Calculations on Hf4ZrTiN6 [C2/m, no. 12] with GGA-PBEsol yield a density of 11.63 g/cm³, a ⟨d_NN⟩ of 2.210 Å, an a-axis lattice constant of 5.468 Å, a lattice parameter b of 9.491 Å, a lattice parameter c of 5.465 Å and a conventional unit cell angle β of 109.4 deg.
In the lab, SnSe2 (trigonal, P-3m1) shows a density of 6.01 g/cm³. With GGA-PBEsol, we obtain for tin diselenide (SnSe2) [Fd-3m, no. 227] a density of 5.794 g/cm³, a ⟨d_NN⟩ of 2.714 Å, an a-axis lattice constant of 10.82 Å and a mean separation ⟨d⟩ between selenium and its 3 closest neighbors of 2.714 Å.
With GGA-PBEsol, we obtain for HfTi2VO8 [P-1, no. 2] a density of 5.869 g/cm³, a ⟨d_NN⟩ of 1.939 Å, an a-axis lattice constant of 4.634 Å, a lattice parameter b of 5.502 Å, a lattice parameter c of 5.505 Å and a mean separation ⟨d⟩ between titanium and its 6 closest neighbors of 1.963 Å.
Calculations on Mg3Zn3GaAl3O12 [Cm] with GGA-PBE yield a density of 4.201 g/cm³, a ⟨d_NN⟩ of 1.942 Å, an a-axis lattice constant of 27.74 Å, a lattice parameter b of 3.187 Å, a lattice parameter c of 5.482 Å and a conventional unit cell angle β of 93.83 deg.